Computed values

Calculations on Sn on Zr's site in monoclinic ZrO2 (P21/c) (charge +1, spin 1/2, about C1 symmetry, nucleus: Zr with 7 O at 2.04 to 2.25 Å, 2.22 Å from the atom with the most spin) with PBEsol on HSE06 geometries yield a quadrupole coupling eQVzz/h of ⁹¹Zr of -11.2 MHz and a net spin on the atom (in its Voronoi cell) of -0.010 electrons.